First-principles data

- ZnSiSb2 (space group I-42d, tetragonal): r2SCAN+rVV10 and r2SCAN elastic tensor component C11 92.5 GPa, elastic tensor component C12 42.8 GPa, elastic tensor component C13 44.2 GPa, elastic tensor component C33 91.0 GPa, elastic tensor component C44 45.5 GPa, elastic tensor component C66 44.5 GPa
- nickel gallium sulfide (NiGa2S4) (space group P-3m1, trigonal), calculated at 300 K: r2SCAN+rVV10 lattice contribution to the thermal conductivity 18 W/m·K, lattice thermal conductivity κl in the absence of isotopic disorder 19 W/m·K, polycrystalline lattice thermal conductivity (100 nm grain size) 9.0 W/m·K, lattice thermal diffusivity αL 9.6 mm²/s, isochoric heat capacity Cv 1.90 MJ/(m³ K), heat-capacity-weighted mean anharmonic linewidth relative to frequency (%) 0.81
- VSe4 (space group C2/c), at 600 K: r2SCAN+rVV10 cubic anharmonic force as a percentage of the harmonic force at classical thermal displacements 27, percentage of the inverse lifetime of heat-carrying phonons due to four-phonon collisions 15, Wigner coherence term as a percentage of total κL 11
- Ba2PtZrO6 (space group Fm-3m, cubic), holes in the valence band: r2SCAN + SOC maximum S²σ/τ at 300 K 17 ×10¹⁰ W/(m K² s), maximum S²σ/τ at 600 K 29 ×10¹⁰ W/(m K² s), maximum S²σ/τ at 900 K 34 ×10¹⁰ W/(m K² s)
- LiBaB3S6 (space group Cc, monoclinic): DFT-r2SCAN calculated Eg 3.14 eV
- MgCd2Se3 (space group Imm2, orthorhombic): r2SCAN+rVV10 averaged Mg self-IFC 98 N/m, averaged Cd self-IFC 90 N/m, averaged Se self-IFC 117 N/m
- Mg2Ga2Se4S (space group P-3m1, trigonal), calculated at 300 K: r2SCAN+rVV10 lattice contribution to the thermal conductivity 4.6 W/m·K, lattice thermal conductivity κl in the absence of isotopic disorder 4.7 W/m·K, polycrystalline lattice thermal conductivity (100 nm grain size) 3.1 W/m·K, lattice thermal diffusivity αL 2.7 mm²/s, isochoric heat capacity Cv 1.71 MJ/(m³ K), heat-capacity-weighted mean anharmonic linewidth relative to frequency (%) 2.6
- BaSi2 (space group P4332), at 300 K: DFT-r2SCAN phonon frequency below which 50% of the heat is carried 45 1/cm, phonon frequency below which 90% of the heat is carried 184 1/cm
- ZnIn2S4 (space group R3m): r2SCAN+rVV10 and r2SCAN largest squared electromechanical coupling factor for thickness-shear vibration 5.4 %, highest transverse thin-film piezoelectric coefficient e31,f 0.20 C/m2, max. energy harvesting FoM 0.39 GPa
- painite (CaAl9ZrO15(BO3)), calculated at 600 K: DFT-r2SCAN cubic anharmonic force as a percentage of the harmonic force at classical thermal displacements 16, percentage of the inverse lifetime of heat-carrying phonons due to four-phonon collisions 8, Wigner coherence term as a percentage of total κL 39
- C4H6F4Li2N2O11S4 (space group P-1), S 2p3/2 core level: DFT-HSE06 binding energy relative to the valence band maximum 166.22 eV
- orthorhombic palladium disulfide: r2SCAN+rVV10 (remark: may be too low, without LO-TO splitting) highest phonon frequency ω_max 479 1/cm
- Ge2SeS (space group Pmc21, orthorhombic): DFT-r2SCAN Fröhlich α for holes 0.82, electron polaron coupling constant α 0.48
- Bi3O2Se3 (space group I4/mmm, tetragonal): r2SCAN + SOC (remark: The undoped crystal's own electrons and holes change the coefficient by 10 μV/K or more up to 10¹⁹ per cm³ at 300 K, up to 10²⁰ at 600 K and up to 10²⁰ at 900 K, and the second set's often at heavier doping and lower temperature too. Those values, of which some even have their sign reversed, hang on the gap, and on giving electrons and holes the same relaxation time. r2SCAN usually makes a gap too narrow. HSE06 gives these bands a gap of 0.38 eV) intrinsic carrier density at 300 K 2.1e+18 cm^-3, intrinsic carrier density at 600 K 1.9e+19 cm^-3, intrinsic carrier density at 900 K 5.1e+19 cm^-3
- BiSc6O12 (space group R-3, rhombohedral): DFT-r2SCAN average frequency weighted by the Bi partial VDOS 151 1/cm, average frequency weighted by the Sc partial VDOS 239 1/cm, average frequency weighted by the O partial VDOS 402 1/cm
- Mg2HgZn2Se5 (space group I-4m2): r2SCAN+rVV10 and r2SCAN maximum longitudinal piezoelectric stress coefficient 0.31 C/m2, maximum longitudinal piezoelectric strain coefficient 5.6 pC/N, largest piezoelectric shear constant d 11.8 pC/N, unsigned hydrostatic piezo coefficient dh 0.0 pC/N, highest longitudinal piezoelectric coefficient g 58.6 mV m/N, largest squared electromechanical coupling coefficient for thickness vibration 1.1 %